crystal	space group	system	theory	remark	result
gaseous Sn(vinyl)2	-	name: divinyltin	ωB97M-V//ωB97X-D3(BJ)	-	Sn 5p share of the extra electron's orbital in the relaxed anion 81 %; C 2p share of the extra electron's orbital in the relaxed anion 18 %; root-mean-square radius of the extra electron's orbital in the relaxed anion 2.3 Å
a-HfO2 slab with 6.7 surface OH per nm²	-	reaction [C6H6N]* + Ru(tmm)(CO)3 → [C6H6N]Ru(tmm)(CO)2* + CO (Ru(tmm)(CO)3 = tricarbonyl(trimethylenemethane)ruthenium) at a full inhibitor layer of aniline (bound by aniline + OH* → C6H6N* + H2O; 4.2 per nm²), less one molecule per cell,, lateral cell area 1.19 nm², under 10 Pa of gas	transition-state theory on rev-vdW-DF2//r2SCAN+rVV10	not checked against measurements; from a constrained structure, not a true saddle; one patch of a glass that a learned potential made; with estimated vibrations	log10 of the net rate per site in s⁻¹, ignoring competing reactions (150 °C) -25.9; log10 of the net rate per site in s⁻¹, ignoring competing reactions (250 °C) -21.0; log10 of the net rate per site in s⁻¹, ignoring competing reactions (350 °C) -17.7
O vacancy in the near-interface region of SiO2 on strained Si0.5Ge0.5(001) (matched to Si)	-	depth 3.0 Å in a-SiO2 from interface 2, 2-fold Si-coordinated site, E_F = E_V(Si0.5Ge0.5), O2 molecule as reference	r²SCAN	one site in one model; not checked against measurements	formation energy (charge 0) 6.25 eV
regular Hf-O bonding site near the all-amorphous interface of HfO2 on InGa3Zn2O8	-	1.6 Å into the amorphous HfO2 from interface 2, total charge 0, reaction: Hf-O + H2 → Hf-H + H-O	RPBE + transition-state theory with a kT/h prefactor	one path at one site in one model; not checked against measurements	log10 of the zero-point-corrected forward rate per second (at 125 °C) 2.3; log10 of the zero-point-corrected forward rate per second (at 400 °C) 6.9; log10 of the zero-point-corrected reverse rate per second (at 125 °C) 10.6; log10 of the zero-point-corrected reverse rate per second (at 400 °C) 11.8
the reaction AlF* + H* → Al* + HF* on Mo(110)	-	-	rev-vdW-DF2	this method missed its lab check	activation barrier from the separately adsorbed reactants 2.41 eV
reaction Si2* → 2 Si* on Si-terminated TaSi2(10-12)	-	-	harmonic transition-state theory on rev-vdW-DF2	this method missed its lab check on barriers; the surface itself rearranges; the saddle has no imaginary mode on a rigid slab	log10 of the forward rate constant in s⁻¹ (200 °C) 5.2; log10 of the forward rate constant in s⁻¹ (300 °C) 6.6; log10 of the forward rate constant in s⁻¹ (400 °C) 7.5
P2O5-SiO2 glass with an atomic ratio Si:P of 8:1 (model composition Si32P4O74)	-	reaction P=O + H2O → P(OH)-OH of one molecule with one P=O bond, for the bond that gave the lowest TS in the search	r2SCAN+rVV10	barely checked against measurements; the glass is a bond-switching model; probably about 0.2 eV too low, to judge by coupled cluster on molecules	activation barrier (from the molecule's lowest state beside the bond) 1.27 eV
Si	-	(Au_Si–H_i) defect complex, charge -1, spin 1/2, about C1 symmetry, nucleus: Si with 3 Si at 2.32 to 2.34 Å, 1 H at 2.40 Å and 1 Au at 2.41 Å, 4.08 Å from the atom with the most spin	DD-PBE0 on HSE06 geometries	rough, as it's sensitive to the k-mesh; the isotropic part lacks core polarization	isotropic ²⁹Si hyperfine coupling a 19.2 MHz; axial ²⁹Si hyperfine coupling b (A∥ = a + 2b) 1.16 MHz
the gas-phase reaction HF + cyclo[CH2SiH2CH2SiH2] → CH3SiH2CH2SiH2F	-	second reactant: a molecular model of a carbosilane ring of two Si; surface modeled: a low-k organosilicate	PW6B95-D3(BJ)//ωB97X-D3(BJ)	not checked against measurements	activation enthalpy at 298 K (from separated reactants, singlet path) 94.4 kJ/mol
Ru	P63/mmc	Ge on Ru's site at the I1 stacking fault on (0001)	r²SCAN	-	Bader charge of Ge (on the site nearest the fault plane) 0.15 e; distance from Ge to its nearest atom (on the site nearest the fault plane) 2.679 Å; Bader charge of Ge (far from the fault) 0.18 e; distance from Ge to its nearest atom (far from the fault) 2.654 Å; relaxation volume (far from the fault) 0.9 Å³
gaseous HfCl4(OH2)⁺	-	doublet, cation of: aquatetrachlorohafnium	ωB97X-D3(BJ)	-	zero-point energy 0.809 eV; lowest harmonic wavenumber 40 cm-1; highest harmonic wavenumber 3846 cm-1
H-terminated AlN(0001)-(2×2) with N adatoms	-	reaction In(CH3)3(g) + H* → In(CH3)2* + CH4(g) (exchange with a surface group; the molecule's C atom bonds to the surface group's H atom, and the rest of the molecule stays on the surface) at a surface N adatom, in-plane supercell area 1.00 nm²	rev-vdW-DF2//r2SCAN+rVV10	not checked against measurements	adsorption energy before reaction (negative if bound) -0.91 eV; reaction energy (from the separated reactants to the separated products) -0.86 eV; reaction energy (from the separated reactants to the adsorbed products, before desorption) -0.98 eV; desorption energy of the gaseous product 0.13 eV
tetragonal BaTiO3	P4mm	Mo on Ba's site	HSE06	the perfect host is probably unstable at 0 K	emission width at 300 K (hole capture at charge +3) 0.63 eV
gas-phase dissociative ionization e⁻ + HfCl2(OiPr) → HfCl(OiPr)⁺ + Cl + 2 e⁻	-	-	B2GP-PLYP-D3(BJ)//ωB97X-D3(BJ)	not checked against measurements	thermochemical threshold energy at 0 K 11.76 eV
bare C54-TiSi2(001)	-	reaction HfCpCl3 → Hf(C5H5)Cl2* + Cl* (HfCpCl3 = trichloro(cyclopentadienyl)hafnium), 1.57 nm² cell	r2SCAN+rVV10	not checked against measurements; other bonds change too; the slab has a lower form	reaction energy (from the separated reactants to the adsorbed products) -3.28 eV
a-SiO2 (free OH areal density 1.4 nm⁻²)	-	one impact of a neutral 25 eV Ar atom, incident along the normal, on a line that passes 1.52 Å from O 3.6 Å below the top and 1.12 Å from O 6.3 Å below the top, slab at 0 K, at the moment of the greatest force on the projectile	r2SCAN+rVV10 on r2SCAN geometries	not checked against measurements; one trajectory, not a mean; a learned potential made the glass	potential energy (relative to the slab at rest and the projectile far away) 14.92 eV
platinum (111) surface, bare before adsorption, with 7.5 × 10¹⁴ Br atoms/cm² adsorbed	-	0.80 nm² slab cell	r2SCAN+rVV10	a rebuilt layer, which a real surface needn't reach; r2SCAN+rVV10's magnetism here may be an artefact	number of broken back bonds in the cell 9
clean (100) surface of TiN	-	intact adsorbed Si2H6, areal coverage of 0.86 per square nanometer	r2SCAN on r2SCAN+rVV10 geometries	-	work function with the adsorbate 3.01 eV
AlH2(hexafluoroacetylacetonate) adsorbed on Cu(111)	-	hfac: hexafluoroacetylacetonate	r2SCAN+rVV10//rev-vdW-DF2	the same calculation in rev-vdW-DF2 missed its lab check on binding energies; a bond is so stretched that an adsorbate may be little more than its pieces	harmonic free energy of adsorption at 10 Pa (200 °C) -0.54 eV; harmonic free energy of adsorption at 10 Pa (300 °C) -0.25 eV; harmonic free energy of adsorption at 10 Pa (400 °C) 0.03 eV
NiAl(110) with 1.1 F per square nanometre adsorbed on its terrace	-	etch step *Ni + *F → NiF(g) (the Ni is an adatom, and takes F from the terrace), 0.92 nm² slab cell	r2SCAN+rVV10	not checked against measurements; another form of the site takes a further ligand with no barrier; the open-shell product is less sure	reaction energy (to the separated products) 3.84 eV
a-Al2O3 slab with 7.2 surface OH per nm²	-	reaction O-H* + BCl3 → O-BCl2* + HCl, in-plane cell area 1.11 nm²	rev-vdW-DF2//r2SCAN+rVV10	not checked against measurements; one patch of a glass that a learned potential made; the slab has a lower form	reaction energy (from the separated reactants to the separated products, with the surface annealed) -1.08 eV
InP	-	Cd_In defect, net charge -1 per defect, number density 1 x 10^20/cm^3, scattering by free charge carriers excluded	PBEsol (partly with r2SCAN force constants) + T-matrix and Boltzmann transport	the same calculation in r2SCAN missed its lab check on dopants that give free carriers; the defect's scattering is probably a little low	reduction of the lattice thermal conductivity at 300 K 26 %; added thermal resistivity at 300 K 6.7 m K/kW
HfO4Zr	#7	O_i defect, polar orthorhombic phase, Hf and Zr in alternate (001) planes, charge -1, spin 1/2, about C1 symmetry, nucleus: O with 1 O at 2.00 Å, 2 Hf at 2.07 to 2.44 Å and 2 Zr at 2.11 to 2.87 Å, part of the defect and with the most spin	HSE06	this charge is never the stable one	isotropic ¹⁷O hyperfine coupling a -63.6 MHz; axial ¹⁷O hyperfine coupling b (A∥ = a + 2b) -89.9 MHz; quadrupole coupling eQVzz/h of ¹⁷O -8.24 MHz; field-gradient asymmetry η 0.21; net spin on the atom (in its Voronoi cell) 0.548 electrons; net s spin on the atom (in its PAW sphere) 0.011 electrons
gaseous HfCp2(OH)⁺	-	cation of: bis(cyclopentadienyl)(hydroxo)hafnium	ωB97M-V//ωB97X-D3(BJ)	-	ground-state spin multiplicity 1
gaseous TeMe(NCO)	-	name: (isocyanato)(methyl)tellurium	CCSD(T)//ωB97X-D3(BJ)	not checked against measurements	vertical ionization energy 8.33 eV; adiabatic ionization energy 8.22 eV; vertical electron affinity 0.23 eV; adiabatic electron affinity 1.40 eV; anion vertical detachment energy 2.68 eV
transition state for gas-phase addition of NH3 to MoO2Cl2 to form Mo(NH2O)(OH)Cl2	-	triplet pathway	ωB97X-D3(BJ)	-	magnitude of the imaginary frequency 1186 cm-1; Mo-N distance (additional bond between the two reactants) 2.94 Å; Mo-N Mayer bond order (additional bond between the two reactants) 0.15; total Hirshfeld charge on the first reactant's atoms -0.48 e; net spin population on the first reactant's atoms 1.71
glassy InGaZnO4	-	O atom (bonded to 1 In, 1 Ga and 1 Zn; to 1 In, 1 Ga and 2 Zn without the defect; 2.51 Å from the defect) at interstitial H (charge -1; as a hydroxyl; nearest metals Zn at 2.5 Å, Zn at 2.6 Å, In at 2.6 Å, In at 2.8 Å and Ga at 2.9 Å)	r²SCAN	such values missed their lab check; a learned potential made the glass; metals trap two of the electrons, and in HSE06 such forms are almost never as stable as charge +1; includes a lasting rearrangement of the glass; the sign means little, as η is near 1	quadrupole coupling C_Q of ¹⁷O 2.37 MHz; field-gradient asymmetry η 0.96
clean Rh(111)	-	reaction Cu(acac)2 → Cu(acac)* + acac* (dissociative adsorption), in-plane supercell area 0.99 nm²	r2SCAN+rVV10	crowded by its periodic images; r2SCAN+rVV10's magnetism here may be an artefact; the saddle covers only a later part of the step	Cu-O distance at the transition state (a bond that the reaction breaks, shorter of two) 2.64 Å; Cu-O distance at the transition state (a bond that the reaction breaks, longer of two) 4.04 Å; lower bound on the transition state's imaginary frequency 52 cm-1
otherwise H-covered Si(001) with a (2×1) reconstruction	-	reaction CH3* + H* → CH4(g) (recombinative desorption) at the two atoms of one dimer (Ge-CH3 and Ge-H), in-plane supercell area 2.36 nm²	HSE06-D3(BJ)//r2SCAN+rVV10	not checked against measurements	reaction energy (to the separated products) 1.18 eV; reaction energy (to the adsorbed products, before desorption) 0.96 eV; desorption energy of the gaseous product 0.22 eV
the gas-phase dissociation SnFI3⁻ → SnFI2 + I⁻	-	-	ωB97M-V//ωB97X-D3(BJ)	not checked against measurements	dissociation energy at 0 K 2.06 eV
polar orthorhombic (Pca21) Hf0.5Zr0.5O2 with Ce on 3.12% of the cation sites	-	zero pressure, one Zr16Hf15CeO64 SQS	r²SCAN	not checked against measurements	mean optical permittivity 4.95
amorphous In-Ga-Zn oxide (In:Ga:Zn = 1:3:2)	-	O atom (bonded to 1 Ga and 2 Zn at 1.80 to 1.94 Å) (the higher in coupling of 2 such), defect-free, quenched sample 4	r2SCAN with semicore states	such values missed their lab check; a learned potential made the glass	quadrupole coupling C_Q of ¹⁷O 5.50 MHz